{"formula": "Rh2FeAl", "sg": "Fm-3m", "xc": "DFT-r2SCAN", "largest atomic magnetic moment [Bohr magnetons]": 3.44, "saturation magnetisation μ_0M_s [T]": 0.99, "absolute value of the spin polarization at EF [%]": 77, "FM stabilisation energy against the most favourable competing order [meV per magnetic atom]": 117}
{"formula": "Ba24LaO25", "sg": "C2", "xc": "DFT-r2SCAN", "remark": "the magnetic order is undecided", "largest atomic magnetic moment [Bohr magnetons]": 0.02, "saturation magnetisation μ_0M_s [T]": 0.01}
{"formula": "Y2RuIr3", "sg": "R-3m", "xc": "DFT-r2SCAN", "largest atomic magnetic moment [Bohr magnetons]": 0.66, "saturation magnetisation μ_0M_s [T]": 0.09, "absolute value of the spin polarization at EF [%]": 19, "FM stabilisation energy against the most favourable competing order [meV per magnetic atom]": 24}
{"formula": "Zr2NbCo4Ge2Si2", "sg": "Immm", "xc": "DFT-r2SCAN", "largest atomic magnetic moment [Bohr magnetons]": 0.86, "saturation magnetisation μ_0M_s [T]": 0.21, "absolute value of the spin polarization at EF [%]": 61, "FM stabilisation energy against the most favourable competing order [meV per magnetic atom]": 14}
{"formula": "Cr3Pt2N2", "sg": "P-3m1", "xc": "DFT-r2SCAN", "largest atomic magnetic moment [Bohr magnetons]": 2.15, "saturation magnetisation μ_0M_s [T]": 0.00, "absolute value of the spin polarization at EF [%]": 0.00, "FM stabilisation energy against the most favourable competing order [meV per magnetic atom]": -368}
{"formula": "NiCoCrNbO6", "sg": "R-3", "xc": "r2SCAN+rVV10", "largest atomic magnetic moment [Bohr magnetons]": 2.46, "saturation magnetisation μ_0M_s [T]": 0.00, "FM stabilisation energy against the most favourable competing order [meV per magnetic atom]": -58}
{"formula": "NaMg5Cr4Si5O20(AsO4)", "sg": "I-4c2", "xc": "r2SCAN+U", "largest atomic magnetic moment [Bohr magnetons]": 2.43, "saturation magnetisation μ_0M_s [T]": 0.00, "FM stabilisation energy against the most favourable competing order [meV per magnetic atom]": -1}
{"formula": "Pt14IrMoS16", "sg": "Cm", "xc": "DFT-r2SCAN", "largest atomic magnetic moment [Bohr magnetons]": 1.88, "saturation magnetisation μ_0M_s [T]": 0.00, "FM stabilisation energy against the most favourable competing order [meV per magnetic atom]": -1}
{"formula": "CsCo3Ge4", "sg": "R-3m", "xc": "r2SCAN+rVV10", "remark": "the magnetic order is undecided", "largest atomic magnetic moment [Bohr magnetons]": 0.16, "saturation magnetisation μ_0M_s [T]": 0.04, "absolute value of the spin polarization at EF [%]": 23, "FM stabilisation energy against the most favourable competing order [meV per magnetic atom]": 4}
{"formula": "gadolinium titanium niobate", "sg": "P21/c", "xc": "DFT-HSE06", "remark": "the magnetic order is undecided", "largest atomic magnetic moment [Bohr magnetons]": 6.88, "saturation magnetisation μ_0M_s [T]": 0.00, "FM stabilisation energy against the most favourable competing order [meV per magnetic atom]": -1}
{"formula": "Ni3IrAs3Se5", "sg": "P1", "xc": "DFT-r2SCAN", "largest atomic magnetic moment [Bohr magnetons]": 0.87, "saturation magnetisation μ_0M_s [T]": 0.00, "absolute value of the spin polarization at EF [%]": 0.00, "FM stabilisation energy against the most favourable competing order [meV per magnetic atom]": -21}
{"formula": "Ta3V4C5As3", "sg": "P3m1", "xc": "DFT-r2SCAN", "largest atomic magnetic moment [Bohr magnetons]": 0.46, "saturation magnetisation μ_0M_s [T]": 0.00, "absolute value of the spin polarization at EF [%]": 0.00, "FM stabilisation energy against the most favourable competing order [meV per magnetic atom]": -6}
{"formula": "Sc4Hf3ZrFe16", "sg": "R3m", "xc": "DFT-r2SCAN", "largest atomic magnetic moment [Bohr magnetons]": 2.49, "saturation magnetisation μ_0M_s [T]": 0.94, "absolute value of the spin polarization at EF [%]": 6, "FM stabilisation energy against the most favourable competing order [meV per magnetic atom]": 166}
{"formula": "LiMg4CoF12", "sg": "P21", "xc": "DFT-r2SCAN", "largest atomic magnetic moment [Bohr magnetons]": 3.03, "saturation magnetisation μ_0M_s [T]": 0.00, "FM stabilisation energy against the most favourable competing order [meV per magnetic atom]": -36}
{"formula": "GdSn2TaV8O28", "sg": "Pc", "xc": "DFT-r2SCAN", "remark": "the magnetic order is undecided", "largest atomic magnetic moment [Bohr magnetons]": 6.84, "saturation magnetisation μ_0M_s [T]": 0.12, "FM stabilisation energy against the most favourable competing order [meV per magnetic atom]": 0.0}
{"formula": "uranium oxytelluride", "sg": "P4/nmm", "xc": "DFT-r2SCAN", "largest atomic magnetic moment [Bohr magnetons]": 1.79, "saturation magnetisation μ_0M_s [T]": 0.38, "absolute value of the spin polarization at EF [%]": 65, "FM stabilisation energy against the most favourable competing order [meV per magnetic atom]": 6, "observed": "ordered moment = 2.7 μB (tetragonal, for U, neutron diffraction)"}